Computed values

| compound | space group | case | theory | remark | result |
|---|---|---|---|---|---|
| monoclinic ZrO2 | - | (Nb_Zr + F_i) complex, charge +1, spin 1/2, about C1 symmetry, nucleus: Zr with 7 O at 2.07 to 2.26 Å, 2.2 Å from the atom with the most spin | r²SCAN on HSE06 geometries | a lower, rearranged state exists | ⁹¹Zr nuclear quadrupole coupling constant (NQCC) -35.0 MHz; atomic spin population (Voronoi partitioning) -0.015 electrons |
| Hf1 O4 Zr1 | Pc | (W_Hf + V_Hf) complex, polar orthorhombic phase, Hf and Zr in alternate (001) planes, charge -3, spin 1/2, about C1 symmetry, nucleus: Zr with 7 O at 1.94 to 2.46 Å, 3.87 Å from the atom with the most spin | DD-PBE0 on HSE06 geometries | not checked against measurements | ⁹¹Zr nuclear quadrupole coupling constant (NQCC) -27.1 MHz |
| monoclinic HfO2 | - | (Lu_Hf + Zr_Hf) complex, charge 0, spin 1/2, about C1 symmetry, nucleus: Zr with 7 O at 2.01 to 2.27 Å, part of the defect, 3.8 Å from the atom with the most spin | r²SCAN on HSE06 geometries | - | ⁹¹Zr nuclear quadrupole coupling constant (NQCC) -24.4 MHz; atomic spin population (Voronoi partitioning) -0.002 electrons |
| zircon (ZrSiO4) | - | F_O defect, charge 0, spin 1/2, about Cs symmetry, nucleus: Zr with 7 O at 2.06 to 2.28 Å and 1 F at 2.28 Å, 3.91 Å from the atom with the most spin | PBEsol on HSE06 geometries | not checked against measurements; this charge is never the stable one | ⁹¹Zr nuclear quadrupole coupling constant (NQCC) -34.9 MHz |
| α-Al2O3 | R-3c | (Zr_Al + H_i) complex, charge +1, spin 1/2, about C1 symmetry, nucleus: Zr with 1 H at 1.93 Å and 6 O at 1.99 to 2.14 Å, part of the defect, 1.93 Å from the atom with the most spin | r²SCAN on HSE06 geometries | this charge is never the stable one | ⁹¹Zr nuclear quadrupole coupling constant (NQCC) -4.75 MHz; atomic spin population (Voronoi partitioning) 0.112 electrons |